Computed values

compound & case & theory & remark & dissociation energy at 0 K [eV] \\
\hline
gas-phase dissociation TaMe → Ta + CH3 & - & PBE0-D3(BJ)//ωB97X-D3(BJ) & not checked against measurements; an atom's spin-orbit lowering may be too small & 2.54 \\
the gas-phase dissociation dmamp → CH2NMe2 + Me2CO & parent molecule: 1-dimethylamino-2-methyl-2-propoxyl radical & ωB97M-V//ωB97X-D3(BJ) & not checked against measurements & -0.29 \\
the gas-phase dissociation Si(NMe2)(OMe)2 → Si(OMe)2 + NMe2 & - & PBE0-D3(BJ)//ωB97X-D3(BJ) & not checked against measurements & 1.97 \\
gas-phase fragmentation of Si(NH3) into atomic silicon and NH3 & - & B2GP-PLYP-D3(BJ)//ωB97X-D3(BJ) & not checked against measurements & 0.91 \\